DFT results

4H-SiC (space group P63mc), Cu on Si's site, 4H polytype, hexagonal (h) Si site, charge -2, 1 unpaired electron, no free-carrier scattering, 1e20 defects/cm³; HSE06 (partly with r2SCAN force constants) + T-matrix and Boltzmann transport (remark: the same calculation in r2SCAN missed its lab check on dopants that give free carriers; leaves out scattering by the defect's spin or reorientation; rough, as its electronic state depends on the k-points); average inverse relaxation time for phonon-defect scattering at 2 THz (mass term only) 0.13 ns⁻¹; average inverse relaxation time for phonon-defect scattering at 3 THz (mass term only) 0.76 ns⁻¹; average inverse relaxation time for phonon-defect scattering at 4 THz (mass term only) 3.2 ns⁻¹; average inverse relaxation time for phonon-defect scattering at 6 THz (mass term only) 47 ns⁻¹; average inverse relaxation time for phonon-defect scattering at 8 THz (mass term only) 120 ns⁻¹; average inverse relaxation time for phonon-defect scattering at 12 THz (mass term only) 52 ns⁻¹
cubic aluminum arsenide, point defect Ge$_{\mathrm{As}}$, charge state +1, 2 unpaired electrons, free-carrier scattering neglected, defect concentration 1 × 10²⁰ cm⁻³; HSE06 (partly with r2SCAN force constants) + T-matrix and Boltzmann transport (remark: the same calculation in r2SCAN missed its lab check on dopants that give free carriers; leaves out scattering by the defect's spin or reorientation; rough, as its electronic state depends on the k-points); average inverse relaxation time for phonon-defect scattering at 0.5 THz (mass term only) 1.5e-05 ns⁻¹; average inverse relaxation time for phonon-defect scattering at 1 THz (mass term only) 0.00027 ns⁻¹; average inverse relaxation time for phonon-defect scattering at 1.5 THz (mass term only) 0.0017 ns⁻¹; average inverse relaxation time for phonon-defect scattering at 2 THz (mass term only) 0.0077 ns⁻¹; average inverse relaxation time for phonon-defect scattering at 3 THz (mass term only) 0.084 ns⁻¹; average inverse relaxation time for phonon-defect scattering at 4 THz (mass term only) 0.093 ns⁻¹
beta-Ga2O3 (space group C2/m), Ce on Ga's site, octahedral Ga site, charge +1, no free-carrier scattering, 1e20 defects/cm³; HSE06 (partly with r2SCAN force constants) + T-matrix and Boltzmann transport (remark: the same calculation in r2SCAN missed its lab check on dopants that give free carriers; the longest shear waves are probably too slow); average inverse relaxation time for phonon-defect scattering at 1 THz (mass term only) 0.089 ns⁻¹
diamond-cubic germanium (space group Fd-3m, no. 227), erbium substitutional, charge state +1, off-center Er, free-carrier scattering neglected, defect concentration 1×10²⁰ cm⁻³; r2SCAN + T-matrix and Boltzmann transport (remark: this method missed its lab check on dopants that give free carriers; rough, as its electronic state depends on the k-points; sensitive to a small gap between the defect's levels; its structure depends on the supercell's size); average inverse relaxation time for phonon-defect scattering at 0.5 THz (mass term only) 0.020 ns⁻¹; average inverse relaxation time for phonon-defect scattering at 1 THz (mass term only) 0.43 ns⁻¹; average inverse relaxation time for phonon-defect scattering at 1.5 THz (mass term only) 5.1 ns⁻¹; average inverse relaxation time for phonon-defect scattering at 2 THz (mass term only) 44 ns⁻¹; average inverse relaxation time for phonon-defect scattering at 3 THz (mass term only) 19 ns⁻¹; average inverse relaxation time for phonon-defect scattering at 4 THz (mass term only) 7.2 ns⁻¹